First-principles data

formula	symmetry	experimental value	functional	remark	result
P63/mmc CuScO2(11-22) on P4mm BaTiO3(110), fit 2	-	-	r2SCAN+rVV10 with HSE06 band edges	-	valence band offset Ev(CuScO₂) − Ev(BaTiO₃) 2.39 eV; conduction band offset Ec(CuScO₂) − Ec(BaTiO₃) 2.76 eV
cubic CoS₂(100)/tetragonal In₂S₃(001) junction	-	-	r2SCAN+rVV10	this method failed a lab check: work of separation	W_sep 0.632 J/m2
monoclinic HgCdO₂(010)/tetragonal CuPN₂(110) heterojunction	-	-	r2SCAN+rVV10 with HSE06 band edges	-	valence band offset Ev(HgCdO₂) − Ev(CuPN₂) -0.780 eV; conduction band offset Ec(HgCdO₂) − Ec(CuPN₂) -2.22 eV
Ag(001) on WO3(−101) (monoclinic tungsten trioxide structure)	-	-	r2SCAN+rVV10 with HSE06 band edges	-	n-SBH 0.0543 eV
monoclinic ZnV₂O₆(001)/tetragonal PdSe(100) heterojunction	-	-	r2SCAN+rVV10 with HSE06 band edges	-	valence band offset Ev(ZnV₂O₆) − Ev(PdSe) -1.79 eV; conduction band offset Ec(ZnV₂O₆) − Ec(PdSe) 0.881 eV
F-43m ZnSe(111)A on P-3m1 SnSe2(0001)	-	-	r2SCAN+rVV10	-	W_sep 0.440 J/m2; d_min (film–substrate) 2.70 Å; interface dipole barrier -0.435 eV
Fm-3m TiN(100) on Pm-3m LaZn(100)	-	-	r2SCAN+rVV10	-	W_sep 1.64 J/m2; d_min (film–substrate) 1.98 Å; interfacial contact potential -1.33 eV
Pt on ZnTe(110)	-	-	r2SCAN with HSE06 band edges	this method failed a lab check: a barrier's change between two contacts on one III–V crystal; this method failed a lab check: a barrier's change between two nitrides or other such compounds on Si or Ge	n-SBH 1.33 eV; p-SBH 0.634 eV
tetragonal NaPd₄Zn₈	I4/mmm	-	DFT-r2SCAN	-	atomic volume 15.7 Å3/atom
P63/mmc Be(0001) on P-3m1 CaMg2Bi2(0001)	-	-	r2SCAN+rVV10	this method failed a lab check: work of separation	W_sep 1.10 J/m2
orthorhombic SiS₂(110)/tetragonal SnO₂(100) heterojunction, lattice match 2	-	-	r2SCAN+rVV10 with HSE06 band edges	-	valence band offset Ev(SiS₂) − Ev(SnO₂) 2.10 eV; conduction band offset Ec(SiS₂) − Ec(SnO₂) 3.13 eV
I4/mmm In(101) on Fd-3m Ge(100)	-	In on Ge: Schottky barrier for electrons = 0.64 eV (300 K)	r2SCAN+rVV10 with HSE06 band edges	this method failed a lab check: a barrier's change between two metals on one substrate	n-SBH 0.710 eV; p-SBH -0.0386 eV
hexagonal Ta₂GaC(0001)/cubic CdTe(110) junction	-	-	r2SCAN+rVV10	-	d_min (film–substrate) 2.72 Å; interface dipole barrier 1.10 eV
hexagonal ZrRhGa	P6̄2m	-	DFT-r2SCAN	-	work of adhesion Wad on Cu(001) (r2SCAN) 3.17 J/m2; wetting ratio Wad/2γ with Cu(001) (r²SCAN) 0.908
trigonal Ta₂C(0001)/orthorhombic Ca₂Al₂O₅(110) junction	-	-	r2SCAN+rVV10	-	d_min (film–substrate) 1.94 Å; interface dipole barrier 1.80 eV
monoclinic Pb₂O₃	P2₁/c	-	DFT-HSE06	-	HSE06 minimum same-k energy spacing from the lowest conduction band to the next near the conduction band minimum (up to 5 eV) 0.87 eV
tetragonal AlInP₂(100) [zincblende (110)]/trigonal BaZnO₂(011̄2) junction	-	-	r2SCAN+rVV10	-	W_sep 2.07 J/m2; d_min (film–substrate) 1.74 Å; interface dipole barrier 1.25 eV
SrGeO₃–SrTiO₃ heterointerface, coherently strained to (001)-oriented SrTi₀.₅Ge₀.₅O₃	-	-	a dielectric-dependent hybrid + SOC	-	valence band offset Ev(SrGeO₃) − Ev(SrTiO₃) -0.138 eV; calculated energy gap of SrGeO₃ 2.36 eV; calculated energy gap of SrTiO₃ 3.55 eV
ZnH4C4O4	C2/c	-	r2SCAN+rVV10	-	net magnetic moment μ 0.00 Bohr magnetons per atom
I41/amd Sn(110) on P63/mmc Pm(0001)	-	-	r2SCAN+rVV10	-	W_sep 2.71 J/m2; d_min (film–substrate) 3.08 Å; interfacial contact potential 1.22 eV
HfO₂ covered by Hf₃Ti	-	-	DFT-r2SCAN	a learned potential made the glass; this method failed a lab check: effective work function on HfO₂	WF_eff 3.62 eV
Al on AlSb(001)	-	-	DFT-r2SCAN	-	interface energy E_int 1.03 J/m2
cubic GeTe(110)/tetragonal CuGaS₂(110) heterojunction	-	-	r2SCAN+rVV10 with HSE06 band edges	-	valence band offset Ev(GeTe) − Ev(CuGaS₂) 0.961 eV; conduction band offset Ec(GeTe) − Ec(CuGaS₂) -0.941 eV
rhombohedral ZnGeO₃(0001)/cubic SnTe(111) heterojunction	-	-	r2SCAN+rVV10 with HSE06 band edges	-	valence band offset Ev(ZnGeO₃) − Ev(SnTe) -3.74 eV; conduction band offset Ec(ZnGeO₃) − Ec(SnTe) 0.468 eV